Simulation summary

| formula | space group | system | functional | result | experimental value |
|---|---|---|---|---|---|
| HfNi2Si2 | I4/mmm | +0.8% (001) biaxial strain | GGA-PBE | lattice parameter a 3.782 Å; c-axis lattice parameter 9.608 Å; ρ 8.506 g cm⁻³; average nearest-neighbor distance ⟨dNN⟩ 2.396 Å; distance from silicon to the closest atom in its first coordination shell 2.267 Å; maximum first-shell bond length around silicon 2.305 Å | - |
| BaCaTi2O6 | Imm2 | - | GGA-PBEsol | lattice parameter a 5.559 Å; cell length b 7.802 Å; c-axis lattice parameter 5.648 Å; ρ 5.005 g cm⁻³; average nearest-neighbor distance ⟨dNN⟩ 2.020 Å | - |
| TaMoAs2Cl2 | Cm | under uniaxial strain of -1.2% in the [001] direction | PBE+D3(BJ) | lattice parameter a 12.29 Å; cell length b 3.260 Å; c-axis lattice parameter 5.662 Å; ρ 7.503 g cm⁻³; average nearest-neighbor distance ⟨dNN⟩ 2.468 Å; distance from chlorine to the closest atom in its first coordination shell 2.429 Å | - |
| MnSe | P6_3/mmc | - | GGA-PBEsol | lattice parameter a 3.677 Å; c-axis lattice parameter 6.035 Å; ρ 6.292 g cm⁻³; average nearest-neighbor distance ⟨dNN⟩ 2.605 Å | a = 3.87, c = 6.3 Å (NiAs type, powder, 4.2 K, neutron diffraction); MnSe (cubic, Fm-3m): density = 5.45 g/cm³ (298 K) |
| Mn3FeF10 | P21/c | - | PBE+U | lattice parameter a 7.792 Å; cell length b 6.323 Å; c-axis lattice parameter 8.779 Å; conventional unit-cell parameter β 115.9 ° | - |
| MgZrOs2C4 | P4mm | -2% (110) biaxial strain | GGA-PBE | lattice parameter a 3.676 Å; c-axis lattice parameter 7.150 Å; ρ 9.360 g cm⁻³; average nearest-neighbor distance ⟨dNN⟩ 1.763 Å; distance from magnesium to the closest atom in its first coordination shell 2.097 Å; maximum first-shell bond length around magnesium 2.097 Å | - |
| Si5C3Ge2 | Cm | - | GGA-PBEsol | lattice parameter a 11.96 Å; cell length b 3.165 Å; c-axis lattice parameter 8.650 Å; ρ 3.869 g cm⁻³; average nearest-neighbor distance ⟨dNN⟩ 2.001 Å; conventional unit-cell parameter β 122.5 ° | - |
| SrTi2GeO6 | P4/mmm | at 6 GPa | GGA-PBEsol | lattice parameter a 3.829 Å; c-axis lattice parameter 7.648 Å; ρ 5.213 g cm⁻³; average nearest-neighbor distance ⟨dNN⟩ 2.066 Å; distance from titanium to the closest atom in its first coordination shell 1.887 Å; maximum first-shell bond length around titanium 1.937 Å | - |
| FeTi2As2O10 | P2_1/c | - | PBE+U | lattice parameter a 7.646 Å; cell length b 7.719 Å; c-axis lattice parameter 7.606 Å; conventional unit-cell parameter β 118.4 ° | - |
| B6N5P | Cm | - | rev-vdW-DF2 | lattice parameter a 13.14 Å; cell length b 2.575 Å; c-axis lattice parameter 9.057 Å; ρ 2.105 g cm⁻³; average nearest-neighbor distance ⟨dNN⟩ 1.483 Å; conventional unit-cell parameter β 121.4 ° | - |
| In3GaTeSe3 | P3m1 | under uniaxial strain of +1% in the [0001] direction | PBE+D3(BJ) | lattice parameter a 4.040 Å; c-axis lattice parameter 16.90 Å; ρ 5.412 g cm⁻³; average nearest-neighbor distance ⟨dNN⟩ 2.656 Å; distance from gallium to the closest atom in its first coordination shell 2.625 Å; maximum first-shell bond length around gallium 2.673 Å | - |
| HfZrTi2O8 | Cm | -1% uniaxial strain along [010] | r²SCAN | lattice parameter a 12.76 Å; cell length b 3.831 Å; c-axis lattice parameter 6.789 Å; ρ 5.170 g cm⁻³; average nearest-neighbor distance ⟨dNN⟩ 1.903 Å; distance from titanium to the closest atom in its first coordination shell 1.749 Å | - |